{"compound": "V", "space_group": "Fd3̄m, #227", "system": "(1 1 1)-oriented surface, 9.9 Å thick film", "method": "r2SCAN", "DOS within ~0.2 eV of E_F [states/eV per atom]": 0.900}
{"compound": "ScAuZnIn", "space_group": "F4̄3m, #216", "system": "(1 1 0)-oriented surface, 4.7 Å thick film", "method": "r2SCAN", "remark": "doubtful", "DOS within ~0.2 eV of E_F [states/eV per atom]": 0.621}
{"compound": "Au₄AgSn", "system": "film with its surfaces parallel to the (010) planes, slab thickness of about 13 Å, surface indexed in the ordered cell", "method": "r2SCAN", "remark": "doubtful", "DOS within ~0.2 eV of E_F [states/eV per atom]": 0.245}
{"compound": "Zr₃Sn", "system": "film with its surfaces parallel to the (001) planes, thickness t ≈ 10 Å", "method": "LDA (VWN)", "DOS within ~0.2 eV of E_F [states/eV per atom]": 1.268}
{"compound": "V₂In", "space_group": "I4/mmm, #139", "system": "(1 1 0)-oriented surface, 6.7 Å thick film", "method": "LDA", "DOS within ~0.2 eV of E_F [states/eV per atom]": 1.325}
{"compound": "YCo2Ga2", "space_group": "P4/nmm", "system": "(100) surface, 6.0 Å film", "method": "PBEsol", "DOS within ~0.2 eV of E_F [states/eV per atom]": 0.878}
{"compound": "NbRuGe", "space_group": "P6̄m2, #187", "system": "(112̄0)-oriented surface, 8.5 Å thick film", "method": "r2SCAN", "DOS within ~0.2 eV of E_F [states/eV per atom]": 0.789}
{"compound": "NbMnCoGa", "space_group": "F-43m", "system": "(110) surface, 6.2 Å film", "method": "HSE06", "DOS within ~0.2 eV of E_F [states/eV per atom]": 0.404, "degree of spin polarisation around E_F [%]": 24.61, "highest spin moment of any atom [μ_B]": 4.079}
{"compound": "Sn₂HgBi₂", "space_group": "P1̄, #2", "method": "LDA", "DOS within ~0.2 eV of E_F [states/eV per atom]": 0.463}
{"compound": "Y₆Zn₅Al", "space_group": "Cmmm, #65", "system": "(0 1 0)-oriented surface, 22.5 Å thick film", "method": "PBEsol", "DOS within ~0.2 eV of E_F [states/eV per atom]": 0.917}
{"compound": "Zr₃Ti₃Ge₂Si", "space_group": "P6̄2m, #189", "system": "(101̄0)-oriented surface, 12.1 Å thick film", "method": "HSE06", "DOS within ~0.2 eV of E_F [states/eV per atom]": 0.526}
{"compound": "Pd₃Te₂", "space_group": "Cmcm, #63", "system": "(1 1 0)-oriented surface, 7.4 Å thick film", "method": "r2SCAN", "DOS within ~0.2 eV of E_F [states/eV per atom]": 0.391}
{"compound": "WAl", "system": "film with its surfaces parallel to the (001) planes, approx. thickness: 12 Å, orientation: {100} (parent cubic basis), substitution: Cu for outermost Al", "method": "optB88-vdW", "DOS within ~0.2 eV of E_F [states/eV per atom]": 1.049}
{"compound": "Cu₃Ge", "space_group": "I4/mmm, #139", "system": "(1 0 0)-oriented surface, 14.7 Å thick film", "method": "HSE06", "remark": "doubtful", "DOS within ~0.2 eV of E_F [states/eV per atom]": 0.317}
{"compound": "Ti₂Ni₃Si₄", "space_group": "P3̄m1, #164", "system": "(112̄0)-oriented surface, 5.7 Å thick film", "method": "r2SCAN", "DOS within ~0.2 eV of E_F [states/eV per atom]": 0.514}
{"compound": "TaSn2SSe5", "space_group": "Cm", "system": "sheet, 1 layer", "method": "HSE06+D3(BJ)", "DOS within ~0.2 eV of E_F [states/eV per atom]": 0.148}
{"compound": "Pt₂Ni₃Al₅", "space_group": "P4/mmm, #123", "system": "(1 1 0)-oriented surface, 4.2 Å thick film", "method": "PBEsol", "DOS within ~0.2 eV of E_F [states/eV per atom]": 0.621}
{"compound": "NbIr", "system": "film with its surfaces parallel to the (101) planes, around 9 angstroms thick, outermost niobium swapped out for manganese", "method": "MGGAC", "DOS within ~0.2 eV of E_F [states/eV per atom]": 0.785, "degree of spin polarisation around E_F [%]": -8.40, "highest spin moment of any atom [μ_B]": 4.036}
{"compound": "TiCo2Si", "space_group": "Fm-3m", "system": "(110) surface, 8.0 Å film", "method": "r2SCAN", "DOS within ~0.2 eV of E_F [states/eV per atom]": 0.430, "degree of spin polarisation around E_F [%]": 9.12, "highest spin moment of any atom [μ_B]": 1.103}
{"compound": "Bi", "space_group": "P6₃/mmc, #194", "system": "(101̄0)-oriented surface, 9.3 Å thick film", "method": "PBEsol", "remark": "doubtful", "DOS within ~0.2 eV of E_F [states/eV per atom]": 0.265}
{"compound": "MoRuGe", "space_group": "P6̄m2, #187", "system": "(112̄0)-oriented surface, 10.5 Å thick film", "method": "optPBE-vdW", "DOS within ~0.2 eV of E_F [states/eV per atom]": 0.759}
{"compound": "MgYPd4Sn2", "space_group": "R-3m", "system": "(10-10) surface, 6.7 Å film", "method": "HSE06", "DOS within ~0.2 eV of E_F [states/eV per atom]": 0.383}
{"compound": "Ca₃YHf₂As₆", "space_group": "C2/m, #12", "system": "(0 1 0)-oriented surface, 5.9 Å thick film", "method": "r2SCAN", "DOS within ~0.2 eV of E_F [states/eV per atom]": 0.442}
{"compound": "ScCoGe", "space_group": "P6̄2m, #189", "system": "(101̄0)-oriented surface, 16.5 Å thick film", "method": "HSE06", "DOS within ~0.2 eV of E_F [states/eV per atom]": 0.391}
{"compound": "TaW", "space_group": "Fd3̄m, #227", "system": "(3 1 1)-oriented surface, 5.8 Å thick film", "method": "HISS", "DOS within ~0.2 eV of E_F [states/eV per atom]": 0.687}
{"compound": "alpha-RhBi₂", "system": "(0 1 0)-oriented surface, 10.2 Å thick film", "method": "PBEsol", "DOS within ~0.2 eV of E_F [states/eV per atom]": 0.524}
{"compound": "RhCo₄Al₅", "space_group": "P4/mmm, #123", "system": "(1 1 0)-oriented surface, 8.1 Å thick film", "method": "PBEsol", "DOS within ~0.2 eV of E_F [states/eV per atom]": 0.669}
{"compound": "Ca₂PtAu", "space_group": "P2₁/m, #11", "system": "(0 1 0)-oriented surface, 8.8 Å thick film", "method": "PBEsol", "remark": "doubtful", "DOS within ~0.2 eV of E_F [states/eV per atom]": 0.428}
{"compound": "Y₃C", "space_group": "R3̄m, #166", "system": "(112̄0)-oriented surface, 8.9 Å thick film", "method": "HSE06", "DOS within ~0.2 eV of E_F [states/eV per atom]": 0.680}
{"compound": "W2MoCo3", "space_group": "Pmm2", "system": "(110) surface, 8.5 Å film", "method": "PBEsol", "DOS within ~0.2 eV of E_F [states/eV per atom]": 1.289}
{"compound": "RhAuGa₃", "space_group": "C2/m, #12", "system": "(1 1 0)-oriented surface, 13.1 Å thick film", "method": "HISS", "DOS within ~0.2 eV of E_F [states/eV per atom]": 0.256}
{"compound": "Sr₂Cu₃Al₆", "space_group": "P6̄2m, #189", "system": "(101̄0)-oriented surface, 20.1 Å thick film", "method": "HSEsol+SOC", "remark": "doubtful", "DOS within ~0.2 eV of E_F [states/eV per atom]": 0.264}